Simulation summary

amorphous indium zinc oxide with an atomic In:Zn ratio of 1:5, O atom (bonded to 1 In and 3 Zn; 2.95 Å from the defect) at an O vacancy (charge +2; the missing O was bonded to 2 In and 2 Zn; nearest metals In at 2.2 Å, Zn at 2.2 Å, In at 2.4 Å, Zn at 2.5 Å and Zn at 3.2 Å)
functional: r2SCAN meta-GGA
remark: not checked against measurements; a learned potential made the glass; the structure isn't a minimum in HSE06; without the cell's charged background, about 0.2 eV higher per unit of positive charge; with the core hole its sign may differ
initial-state O 1s binding-energy shift (relative to its element's mean in the defect-free film): 0.62 eV
initial-state O 1s binding-energy shift (relative to the same atom without the defect): 0.33 eV

near-interface Si vacancy, HfO₂/SiO₂ on (001) Si₀.₇₅Ge₀.₂₅ strained to the Si lattice, d = 3.1 Å into Si₀.₇₅Ge₀.₂₅, measured from interface 1 (SiO₂ on the upper (001) face of Si₀.₇₅Ge₀.₂₅)
functional: HSE06 hybrid DFT
remark: one site in one model; the defect moves or rebonds away from this site; this method missed its lab check
transition level above valence band of Si0.75Ge0.25 (0/-2): 0.34 eV

Ru(0001) with no preadsorbed species, gain peak (mostly the umbrella of CH3 bonded to Si; the lower in wavenumber of 2 such) in the infrared difference spectrum (after less before, reacting groups only, field normal to the surface, 20 cm-1 line width) of the step SiMe3* → SiMe2* + Me* (earlier: SiMe3(NMe2) dissociates at its bond to NMe2), lateral cell size 1.0 nm²
functional: r2SCAN+rVV10
remark: not checked against measurements; the product may have lower forms
infrared intensity gained (per cell, as that of one line of the same height): 2.9 km/mol

diamond-cubic Ge (Fd3̄m, No. 227), C_Ge–V_Ge pair, at the measured lattice, charge -1, spin 1/2, about Cs symmetry, nucleus: Ge with 4 Ge at 2.45 to 2.46 Å, 5.81 Å from the atom with the most spin
functional: PBEsol on HSE06 geometries
remark: sensitive to the k-mesh; the isotropic part lacks core polarization
isotropic ⁷³Ge hyperfine coupling a: -3.59 MHz
axial ⁷³Ge hyperfine coupling b (A∥ = a + 2b): -0.55 MHz

amorphous gallium zinc oxide with an atomic Ga:Zn ratio of 2:1, O atom (bonded to 2 Ga and 1 Zn; 3.56 Å from the defect) at interstitial H (charge -1; as a hydroxyl; nearest metals Ga at 2.4 Å, Zn at 2.4 Å, Zn at 2.5 Å, Ga at 3.0 Å and Ga at 3.4 Å)
functional: LAK on r2SCAN geometries
remark: such values missed their lab check; a learned potential made the glass; metals trap two of the electrons; includes a lasting rearrangement of the glass
quadrupole coupling C_Q of ¹⁷O: 3.62 MHz

TaCl5 adsorbed on bare Pd(111), coverage 0.95 per nm², intact
functional: vdW-DF2
remark: the same calculation in r2SCAN+rVV10 missed its lab check
adsorption energy (negative if bound): -1.16 eV

amorphous Ga-Zn oxide (Ga:Zn = 5:1), Ga atom (bonded to 4 O; 3.95 Å from the defect) at an O vacancy (charge 0; the missing O was bonded to 3 Ga; nearest metals Ga at 1.4 Å, Ga at 1.6 Å, Ga at 2.0 Å, Ga at 2.8 Å and Zn at 3.1 Å)
functional: LAK on r2SCAN geometries
remark: such values missed their lab check; a learned potential made the glass
quadrupole coupling C_Q of ⁷¹Ga: 12.9 MHz

reaction Ir(MeCp)(cod)* → Ir(cod)* + (MeCp)* on Ir(211) precovered with 7.7 O per nm², 1.82 nm² cell, cod: 1,5-cyclooctadiene
functional: harmonic transition-state theory on RPBE//rev-vdW-DF2
remark: may be too fast, as any rise to the separated fragments isn't counted
log10 of the reaction probability per collision from the gas (300 °C, if the layer doesn't block it): -24.1

Y(C₂H₇O₇P₂)(H₂O)₆²⁺ (aq), square antiprismatic, singlet, ligand bound by 2 phosphoryl O, protonated at alcohol O and phosphoryl O ×3; ligand, in any protonation state: 1-hydroxyethane-1,1-diphosphonate
functional: B3LYP-D4/C-PCM with no outer waters
O-H bond length of the most positive H: 0.974 Å
zero-point energy: 694.5 kJ/mol
coordination number of Y: 8

As₂Se₃ (amorphous), one H2O molecule, closest guest–host pair H···Se at 2.15 Å, in one cell's bottleneck centred 2.07 Å from the nearest atom of the glass without the guest
functional: PBE0-D3(BJ) on r2SCAN+rVV10 geometries
remark: not checked against measurements; a learned potential made the glass; one of the path's saddles is unconfirmed, so the barrier may be too low; a lower path may be missing
barrier to permeation (highest point of the easiest path through the glass, relative to the free gas): 0.43 eV
barrier to diffusion (highest point of the easiest path through the glass, relative to the lowest site): 0.93 eV

alpha-Al₂O₃, Ge_Al–Si_Al pair, charge +1, spin 1/2, about C1 symmetry, nucleus: Ge with 5 O at 1.87 to 2.14 Å, part of the defect and with the most spin
functional: HSE06 hybrid DFT
remark: this charge is never the stable one
quadrupole coupling eQVzz/h of ⁷³Ge: -19.0 MHz
field-gradient asymmetry η: 0.61
net spin on the atom (in its Voronoi cell): 0.400 electrons
net s spin on the atom (in its PAW sphere): 0.412 electrons
net p spin on the atom (in its PAW sphere): 0.016 electrons

diamond cubic Si (Fd-3m), Pt on Si's site next to Zn on Si's site, charge -1, spin 1/2, about Cs symmetry, nucleus: Pt with 3 Si at 2.32 to 2.34 Å and 1 Zn at 2.54 Å, part of the defect and with the most spin
functional: DD-PBE0 on HSE06 geometries
remark: transition-metal guests' couplings missed their lab check; sensitive to the k-mesh; much of the isotropic part may be the PAW potential's error; rough, as it's sensitive to the k-mesh; the orbital term is left out, and may be large
isotropic ¹⁹⁵Pt hyperfine coupling a: -234 MHz

bare (111)-oriented aluminum surface, ordered monolayer of the sulfonic acid C8H18O3S (R-SO3H → RSO3* + ½ H2, R = octyl), grafting density 3.63 molecules/nm², 1 per simulation cell
functional: rev-vdW-DF2
remark: this kind of calculation missed its lab check; such tilts were far too large
tilt of the tails from the surface normal: 44 degrees

isolated slab with 8 metal-atom layers built from bulk ferroelectric Pca21 HfO₂ in the (101) orientation, polar c axis, 1 O replaced with F (2 F per O) on each face of a 36 Å² surface cell
functional: r2SCAN+rVV10
remark: not checked against measurements; includes the effect of the field from its faces' net charge; the bare film is only metastable; it may have no barrier to the lower form; only metastable
energy change from the bare film (per O replaced by 2 F, taking up HF and giving off H2O, negative if favorable): -3.419 eV

In3AlAs4 (P-43m), interstitial Ag, an ordered alloy, with the pure elements as reservoirs
functional: r2SCAN+rVV10 with HSE06 band edges
remark: a lower state may be missing; not checked against measurements
formation energy with Fermi level in mid gap: 1.17 eV
most stable charge with Fermi level in mid gap: 1 e

fluorine substituting for oxygen in amorphous gallium zinc oxide with Ga:Zn = 1:5, O site, first coordination shell in the undefected structure: 2 Ga (1.80, 1.82 Å) + 1 Zn (1.96 Å)
functional: HISS
remark: a learned potential made the glass; not checked against measurements; one site in one model; includes a lasting rearrangement of the glass
Fermi level, counted upwards from the conduction band minimum, at which the ion takes two electrons and parts into a neutral O vacancy and a distant ion (charge +1): -0.01 eV

β-Si₃N₄(0001) with NH₂ and NH coverages of 6.0 and 6.0 nm⁻², band of the scissor of NH2 bonded to Hf and Si (one mode per cell) at the reacting site before the step N-Hf(NH2)(NEtMe)2* + NH3 → N-Hf(NH2)2(NEtMe)* + HNEtMe (earlier: Hf(NEtMe)4 binds at N-H and loses NEtMe as HNEtMe, then NH3 replaces the grafted group's NEtMe with NH2, releasing HNEtMe), lateral cell size 1.5 nm²
functional: DFT (PBEsol)
remark: not checked against measurements; rough, from few k-points
infrared intensity (per cell, summed over both in-plane directions): 71 km/mol

aqueous cleavage of the Si-N bond of Si(OSi(OH)3)(OH)2-NHSiH3 (a cluster model of nitride with silica on it) by H3PO4 with H3O⁺, with 3 extra water molecules treated explicitly, 1 mol L⁻¹ preassembled etchant, via an associative pathway
functional: ωB97M-V/SMD//B3LYP-D4
remark: this method missed its lab check; ωB97M-V's Si-N barriers are far below those from measured etch rates
Gibbs energy barrier at 25 °C (largest rise from the reactants or any minimum reached first): 26.0 kJ/mol
log10 of the Eyring rate per bond in s⁻¹ (25 °C, 1 mol/L of preassociated etchant): 8.2

amorphous In-Zn oxide (In:Zn = 5:1), O atom (bonded to 3 In at 2.09 to 2.13 Å) (the higher in coupling of 2 such), defect-free, quenched sample 6
functional: r2SCAN meta-GGA
remark: such values missed their lab check; a learned potential made the glass
quadrupole coupling C_Q of ¹⁷O: 5.57 MHz
field-gradient asymmetry η: 0.15

La-doped polar orthorhombic HfO₂ (Pca2₁) with La on 6.25% of cation sites, compensating vacancies on 1.56% of O sites, and the dopants filling adjacent cation planes normal to b in turn, mechanically free, Hf₃₀La₂O₆₃ cell, monodomain, long axis as 1, polarization as 3, sign of P taken from the fluorite reference
functional: DFT-LDA
remark: not checked against measurements
elastic constant C11: 385 GPa
elastic constant C22: 387 GPa
elastic constant C33: 370 GPa
elastic constant C23: 135 GPa
elastic constant C13: 119 GPa
elastic constant C12: 157 GPa

Mo(CH2CHCH2)Cp(CO)2 adsorbed on Mo(110) precovered with 9.1 NH per nm², 1.75 nm² cell
functional: rev-vdW-DF2
remark: the layer has a lower arrangement that the search missed
longest C-O bond length within the adsorbate: 1.36 Å

bare (110)-oriented tungsten surface, surface W atom (bonded to 2 H and 10 W; level with the adsorbate-free surface's top heavy atom) beside reacted H2Se (split into Se (on W) and 2 × H (on W)), surface coverage 0.88 nm⁻²
functional: r2SCAN on r2SCAN+rVV10 geometries
remark: other products may be lower
Bader charge of W (ground state): 0.23 e
Bader charge of W (with the core hole, counting its charge): -0.35 e

GaN(0001) surface with OH on three out of every four top Ga atoms and H₂O on the fourth, reaction O-H* + InMe3 → O-InMe2* + CH4 (first ligand exchange), 1.05 nm² slab cell
functional: r2SCAN+rVV10
remark: other bonds change too; the polar slab has an unscreened field
H-C distance at the transition state (a bond that the reaction forms): 1.48 Å
In-O distance at the transition state (a bond that the reaction forms): 3.14 Å
O-H distance at the transition state (a bond that the reaction breaks): 1.17 Å
In-C distance at the transition state (a bond that the reaction breaks): 2.34 Å
lower bound on the transition state's imaginary frequency: 781 cm-1

bare Rh(111), Si atom (bonded to O and 3 C) of intact adsorbed SiMe3(OH), coverage 1.01 per nm²
functional: PBEsol ΔSCF on r2SCAN+rVV10 geometries
remark: its lab check passed, but had no case like this; the hole is probably overscreened in this small cell
core-level Si 2p3/2 binding energy (from the Fermi level, calibrated to one measured line): 100.92 eV

Mo₂C (Pbcn, No. 60), Nb_Mo defect
functional: optB86b-vdW on r2SCAN geometries
remark: not checked against measurements
solution energy (against bulk Nb and bulk Mo): -0.69 eV

C_i near the a-HfO₂/a-InGaZn₄O₇ interface, 0.4 Å past interface 2 into the amorphous HfO₂, for q = +4 bound to 3 O, for q = +2 bound to 2 O + 1 Zn
functional: HISS
remark: one site in one model; not converged with the cell's size; its depth differs with its charge; the same calculation in HSE06 missed its lab check
effective correlation energy U (charge +3): -2.05 eV

0.781 at.% Mg-substituted Si (Fd-3m, impurity density 3.9×10²⁰ cm⁻³), periodic charge-neutral doping, pristine r2SCAN lattice constants, SOC not included
functional: TASK on r2SCAN geometries
remark: not checked against measurements; its carriers are neither clearly free nor bound; the valence band edge is ill-defined
computed mean energy of the minority-spin impurity band in the gap (above the valence band edge): 0.32 eV
computed bottom of the minority-spin impurity band in the gap (above the valence band edge): 0.20 eV
computed top of the minority-spin impurity band in the gap (above the valence band edge): 0.45 eV
filling of the minority-spin impurity band in the gap: 6 %
share on Mg of the minority-spin impurity band in the gap: 5 %
share on Mg's neighbors of the minority-spin impurity band in the gap: 35 %

Cd-substituted 4H-SiC (P63mc, 6.25% of Si atoms replaced, dopant density 3.0×10²¹ cm⁻³), periodically repeated neutral dopants, h site coordinated by 4 C, r2SCAN lattice constants of the pristine host, site symmetry 3m, no SOC
functional: TASK on r2SCAN geometries
remark: not checked against measurements; another form is close in energy, and other methods may prefer it; the valence band edge is ill-defined
computed mean energy of the lowest majority-spin impurity band in the gap (above the valence band edge): 0.26 eV
computed bottom of the lowest majority-spin impurity band in the gap (above the valence band edge): -0.03 eV
computed top of the lowest majority-spin impurity band in the gap (above the valence band edge): 0.97 eV
filling of the lowest majority-spin impurity band in the gap: 82 %
share on Cd of the lowest majority-spin impurity band in the gap: 21 %
share on Cd's neighbors of the lowest majority-spin impurity band in the gap: 45 %

anatase TiO₂:In,H (2 In replacing Ti, 2 interstitial H, 8-formula-unit cell), minimum-energy configuration among those examined, symmetry P1, at zero applied stress, ideal anatase axes ordered a ≤ b
functional: r2SCAN+rVV10
remark: this method missed its lab check
soft-mode share of the ionic permittivity along a: 0.28

a shorted capacitor of wurtzite Al0.67Sc0.33N (0001) between Si-ended NiSi2(111) electrodes, 8 cation planes thick, ordered alloy with zigzag chains of the rarer cation, fluorite-type NiSi2 strained to fit the film, abrupt single-domain model, polarized from bottom to top, with one N vacancy in the outermost layer at the top interface, one per 83 Å², neutral cell, planes counted from the interface that the polarization points away from
functional: r2SCAN+rVV10
remark: not checked against measurements
defect-induced band shift relative to the Fermi level in cation plane 1: -0.09 eV
defect-induced band shift relative to the Fermi level in cation plane 2: -0.13 eV
defect-induced band shift relative to the Fermi level in cation plane 3: -0.20 eV
defect-induced band shift relative to the Fermi level in cation plane 4: -0.26 eV
defect-induced band shift relative to the Fermi level in cation plane 5: -0.34 eV
defect-induced band shift relative to the Fermi level in cation plane 6: -0.38 eV

reaction Hf(cyclo[CCHCHCHCH])(NH)Cl* → Hf(cyclo[CCHCHCHCH])Cl* + NH* on Hf/N-terminated HfN(100)
functional: RPBE//rev-vdW-DF2
remark: this method puts whole depositions too far uphill
reaction energy (each species adsorbed separately): 1.41 eV

amorphous indium gallium oxide with an atomic In:Ga ratio of 1:2, Ga atom (bonded to 4 O; 2.40 Å from the defect) at interstitial H (charge -1; as a hydroxyl; nearest metals Ga at 2.4 Å, Ga at 2.4 Å, Ga at 2.5 Å, Ga at 2.7 Å and In at 2.9 Å)
functional: HSE06 on r2SCAN geometries
remark: such values missed their lab check; a learned potential made the glass; metals trap two of the electrons, and in HSE06 such forms are almost never as stable as charge +1; includes a lasting rearrangement of the glass; the sign means little, as η is near 1
quadrupole coupling C_Q of ⁷¹Ga: -13.8 MHz